Computed values

Calculations on Mg at the Σ13 (431) symmetric tilt grain boundary about [$\bar{1}$11] in bcc Mo (substitutional at the most open Mo site, one solute per 1.01 nm²) with r²SCAN (remark: this method missed its lab check) yield a segregation energy from a substitutional site in bulk Mo (negative if bound) of -0.44 eV.